Relaxed structures from a DFT study of the aqueous cleavage of the Si-O bond of Si(OSiH3)F2-OSiH3 (a cluster model of SiO2) by OH⁻; 2 further explicit waters

They can include metastable forms and fragments. Learned potentials proposed many of the starting structures.

The reactants' complex (2 F, 11 H, 5 O and 3 Si atoms, charge -1, singlet), relaxed in B3LYP-D4 in a continuum of water:
21
pbc="F F F"
F -3.207 0.783 -0.576
Si -1.751 0.297 -0.104
F -1.176 1.611 0.604
O -0.966 -0.057 -1.447
Si 0.347 -0.796 -2.143
O -2.014 -0.885 0.934
Si -1.426 -1.998 2.012
O 0.877 -0.317 0.835
O 0.925 3.272 -0.901
O 2.439 1.684 0.479
H -0.023 -0.991 -3.564
H 1.539 0.071 -2.064
H 0.595 -2.113 -1.518
H -0.854 -1.315 3.191
H -0.424 -2.868 1.361
H -2.592 -2.812 2.427
H 1.427 -1.112 0.839
H 1.535 2.643 -0.368
H 0.033 3.032 -0.614
H 1.534 0.468 0.687
H 3.183 1.403 -0.072

The products' complex (2 F, 11 H, 5 O and 3 Si atoms, charge -1, singlet), relaxed in B3LYP-D4 in a continuum of water:
21
pbc="F F F"
F 0.168 0.552 0.035
Si 1.131 -0.858 0.187
F 2.135 -2.236 0.399
O 0.141 -1.707 -0.852
Si -1.217 -1.312 -1.692
O -1.399 0.415 2.743
Si -1.853 1.82 2.006
O 2.419 0.013 -0.457
O 0.773 -0.846 1.832
O 1.866 1.298 -2.859
H -0.967 -0.201 -2.645
H -2.334 -0.937 -0.79
H -1.613 -2.515 -2.464
H -2.862 2.433 2.906
H -2.488 1.598 0.683
H -0.718 2.765 1.849
H 3.233 -0.507 -0.537
H 0.967 1.006 -3.074
H 1.152 -1.58 2.336
H -0.597 -0.059 2.395
H 2.064 0.858 -2

An intermediate (2 F, 11 H, 5 O and 3 Si atoms, charge -1, singlet), relaxed in B3LYP-D4 in a continuum of water:
21
pbc="F F F"
F -1.278 0.523 -1.113
Si 0.388 0.371 -0.58
F 1.986 0.26 -0.036
O 0.825 -0.17 -2.092
Si -0.006 -0.486 -3.477
O -0.094 -0.758 0.567
Si -1.539 -1.529 0.802
O 1.359 -0.402 2.952
O 0.397 2.005 -0.189
O 1.162 2.403 2.512
H 0.985 -0.976 -4.468
H -1.032 -1.538 -3.275
H -0.654 0.733 -4.022
H -1.306 -2.506 1.894
H -1.966 -2.26 -0.414
H -2.606 -0.592 1.226
H 0.902 -0.603 2.105
H 1.254 1.462 2.775
H -0.445 2.447 -0.373
H 0.761 -0.731 3.64
H 0.909 2.348 1.566
